Computed values

Ir2ZrMgSb2 (P-4m2), (001) slab by DFT (PBE) -> E_ads(C) from DFT-PBE 2.87 eV